monoclinic ZrO₂, interstitial Ta (Taᵢ) diffusion, q = +5 by RPA+ on HSE06's orbitals (remark: The lowest form's or the saddle's largest moves, in the smaller cell and then in HSE06, add up to over 0.8 Å, so HSE06's value is less sure; In earlier runs, with structures that HSE06 relaxed itself, its barrier was 2.10 eV, so r2SCAN's may not suit this or the later methods; this method missed its lab check) → ΔEm ([1 0 1] direction) 2.23 eV
wolframite-type GaTaO₄, neutral Ga vacancy defect (Vac_Ga), in the gallium-rich limit by DFT (r2SCAN) → ΔEf 9.67 eV
La₆Ti₃S₁₄ (P3, #143) by DFT (r2SCAN) → nearest-neighbour Ti–S distance 2.24 Å, nearest-neighbour La–S distance 2.86 Å
delafossite AgScO₂, O vacancy defect (Vac_O) by r2SCAN with HSE06 band edges (remark: further charges may be stable) → emission FWHM at 300 K for electron capture in charge state +1 0.39 eV